atomic N adsorbed on fluorinated α-Al2O3(0001), with 15.3 bridging F per nm², coverage 0.73 per nm² / r2SCAN+rVV10 / closest-contact distance between adsorbate N and surface F atoms not bonded to each other 3.12 Å